Simulation summary

Calculations on Al(CH3)Cl2 adsorbed on Al/Co-terminated CoAl(110) precovered with 13.2 Al per nm² (0.91 nm² cell) with RPBE//rev-vdW-DF2 (remark: the same calculation in rev-vdW-DF2 missed its lab check on clean surfaces; a bond is so stretched that an adsorbate may be little more than its pieces) yield an adsorption energy ΔE_ads (exothermic negative) of -0.93 eV. With r2SCAN+rVV10, we obtain for the band of the bend of OH bonded to Mo and Si (one mode per cell) at the reacting site after the step O-MoOCl3* + H → O-MoOCl2* + HCl (earlier: MoOCl4 binds at O-H and loses Cl as HCl) on α-cristobalite SiO₂(101) slab bearing 4.9 single silanols (≡Si-OH) per square nanometer of surface (simulation cell of 1.6 nm²) (remark: such values missed their lab check in r2SCAN+rVV10; the product may have lower forms) a wave number (harmonic) of 1119 cm^-1. Calculations on a single magnesium atom on the clean, distorted (100) face of cubic TaN with rev-vdW-DF2 (remark: a soft, vacancy-free slab, unlike the real crystal) yield a nearest N neighbor distance at the minimum-energy binding site of 2.19 Å, a height h at the preferred adsorption site, above the top atom of the clean surface of 1.73 Å, a q_Bader at the most stable adsorption site of 0.70 e and a magnitude of the adatom's Hirshfeld magnetic moment (spin only) at the lowest-energy site of 0.00 μ_B. Calculations on an unsupported (0001) nanosheet of 6 cation layers taken from the wurtzite polymorph of GaN (P6_3mc) (cell: 2×2, cell area: 35 Å², adsorbates per cell: 1 × (F⁻ on positive face + H⁺ on negative face)) with LDA on r2SCAN+rVV10 geometries (remark: not checked against measurements; the relaxation didn't fully converge; unsure, as the film's gap is nearly or fully closed in r2SCAN+rVV10; without spin, though a triplet is lower in r2SCAN+rVV10; it may have no barrier to the lower form; sensitive to the arrangement of H; only metastable) yield a difference in vacuum energy level, positively poled face minus negatively poled face of -0.52 eV.